Simulation summary

According to rev-vdW-DF2, the band of the symmetric Si-C stretch of CH3 bonded to Si (mixed with the symmetric Si-O stretch of O bonded to two Si; one mode per cell) at the reacting site before the step O-SiMe3* + MoO2Cl2 → O-MoO2Cl* + SiMe3Cl (earlier: SiMe3(NMe2) binds at O-H and loses NMe2 as HNMe2) on α-cristobalite SiO2(101) with 4.9 single silanols per nm² (1.6 nm² cell) (remark: not checked against measurements; less sure, as it couples to atoms that were held) has a per-cell infrared absorption intensity for light polarized normal to the surface of 4.5 km/mol. According to DFT-PBEsol, the band of the Si-Cl stretch of Cl bonded to Si (mixed with the motion of the slab's own bonds; one mode per cell) at the reacting site before the step Cl* + H* → HCl(g) (at an adatom and the nearest rest atom (Si-Cl and Ge-H)) on otherwise clean Si(111)-2×2 with adatoms (1.5 nm² cell) (remark: not checked against measurements) has a per-cell infrared absorption intensity for light polarized normal to the surface of 80 km/mol.